Calculated properties

| Formula | Symmetry | System | observed | Method | Remark | ΔHf [eV/atom] |
|---|---|---|---|---|---|---|
| SiWO4 | #65 | - | - | DFT (PBE) | doubtful: it includes the strain energy of another functional's geometry | -2.2 |
| Cu2Bi2Al2S3Cl8 | #176 | - | - | DFT (LDA) | doubtful: it includes the strain energy of another functional's geometry | -1.1 |
| NbSnS4 | #12 | 2D form, 1 layer | - | PBE+D3(BJ) | - | -0.7 |
| Pt10AuAlP2 | #47 | - | - | DFT (PBE) | - | -0.4 |
| TaWSe4 | #12 | 2D form, 1 layer | - | DFT (PBE) | doubtful: it includes the strain energy of another functional's geometry | -0.7 |
| GaAl3O6 | Pm | - | - | PBE+D3(BJ) | doubtful: it includes the strain energy of another functional's geometry | -2.6 |
| YSc2Al3N6 | #10 | - | - | DFT (r2SCAN) | - | -1.5 |
| WMoSe4 | Pmmn | sheet, 1 layer | - | r2SCAN+rVV10 | doubtful: it includes the strain energy of another functional's geometry | -0.6 |
| Mg4ZnHg3Se2Te6 | Cm | - | - | DFT (PBE) | - | -0.6 |
| Cu3S4 | #227 | - | - | SevenNet-0 (machine-learned potential) | - | 0.0 |
| CrMoCN | #156 | - | - | PET-OMat-S (machine-learned potential) | - | -0.2 |
| rock-salt HfC | Fm-3m | - | formation enthalpy = -230.1 kJ/mol (298 K) | PET-OMat-S (machine-learned potential) | - | -1.0 |
| Ga2Al2GeO8 | #12 | - | - | DFT (PBEsol) | - | -2.4 |
| ThAgPO | #129 | - | - | DFT (r2SCAN) | - | -2.1 |
| InGaS2 | - | 2D form | - | DFT (PBE) | doubtful: it includes the strain energy of another functional's geometry | -0.6 |
| CsRb3I2Br2 | #139 | - | - | DFT (PBE) | - | -1.7 |
| K3AgH2N2 | #160 | - | - | SevenNet-0 (machine-learned potential) | - | 0.1 |
| monoclinic Ga2O3 | - | - | formation enthalpy = -1089.1 kJ/mol (monoclinic, 298 K) | optB86b-vdW | doubtful: it includes the strain energy of another functional's geometry | -2.1 |
| Ba2Mg4PbSb3 | #115 | - | - | PET-OMat-S (machine-learned potential) | - | -0.6 |
| Ta3Br6Cl2 | - | 2D form | - | PET-OMAD-S (machine-learned potential) | - | -1.1 |
| ScCoSn | #69 | - | - | DFT (LDA) | doubtful: it includes the strain energy of another functional's geometry | -0.3 |
| SnPbGe2Si20 | #1 | - | - | DFT (r2SCAN) | doubtful: it includes the strain energy of another functional's geometry | 0.1 |
| PdNi7Ge4Si4 | #6 | - | - | DFT (r2SCAN) | - | -0.4 |
| Hf3VO8 | #21 | - | - | DFT (LDA) | doubtful: it includes the strain energy of another functional's geometry | -3.5 |